Computed values

r²SCAN run on BaMg2P2O8 in R-3, rhombohedral finished: B/G ratio = 1.38, v_l = 6.17 km s⁻¹, shear wave velocity = 3.75 km s⁻¹, average elastic wave velocity v_m = 4.14 km s⁻¹, Debye temperature = 537 K, theoretical minimum κ_L = 1.4 W/(m·K)
r²SCAN run on Ga2Pt5Fe in Cmmm, orthorhombic (remark: metallic, and in good metals electrons carry most of the heat) finished: B/G ratio = 2.81, v_l = 4.44 km s⁻¹, shear wave velocity = 2.18 km s⁻¹, average elastic wave velocity v_m = 2.45 km s⁻¹, Debye temperature = 298 K, theoretical minimum κ_L = 0.82 W/(m·K)
r²SCAN+rVV10 run on ZnBeTe2 in P3m1 finished: B/G ratio = 1.77, v_l = 4.24 km s⁻¹, shear wave velocity = 2.41 km s⁻¹, average elastic wave velocity v_m = 2.68 km s⁻¹, Debye temperature = 272 K, theoretical minimum κ_L = 0.59 W/(m·K)
r²SCAN run on perovskite BiSrO3 finished: B/G ratio = 2.19, v_l = 5.15 km s⁻¹, shear wave velocity = 2.74 km s⁻¹, average elastic wave velocity v_m = 3.06 km s⁻¹, Debye temperature = 366 K, theoretical minimum κ_L = 0.95 W/(m·K)
r²SCAN+rVV10 run on NiIrTe4 in P2/m (remark: metallic, and in good metals electrons carry most of the heat) finished: B/G ratio = 1.94, v_l = 3.30 km s⁻¹, shear wave velocity = 1.82 km s⁻¹, average elastic wave velocity v_m = 2.03 km s⁻¹, Debye temperature = 211 K, theoretical minimum κ_L = 0.47 W/(m·K)
r²SCAN run on Ir6FeV in P4/mmm, tetragonal (remark: metallic, and in good metals electrons carry most of the heat) finished: B/G ratio = 1.68, v_l = 5.55 km s⁻¹, shear wave velocity = 3.20 km s⁻¹, average elastic wave velocity v_m = 3.55 km s⁻¹, Debye temperature = 441 K, theoretical minimum κ_L = 1.2 W/(m·K)
r²SCAN+rVV10 run on Cu2Se3O6 in P-1, triclinic finished: B/G ratio = 2.17, v_l = 3.10 km s⁻¹, shear wave velocity = 1.65 km s⁻¹, average elastic wave velocity v_m = 1.85 km s⁻¹, Debye temperature = 222 K, theoretical minimum κ_L = 0.58 W/(m·K)
r²SCAN run on Ta4ScC5 in R-3m, rhombohedral (remark: metallic, and in good metals electrons carry most of the heat) finished: B/G ratio = 1.37, v_l = 6.95 km s⁻¹, shear wave velocity = 4.22 km s⁻¹, average elastic wave velocity v_m = 4.67 km s⁻¹, Debye temperature = 618 K, theoretical minimum κ_L = 1.7 W/(m·K)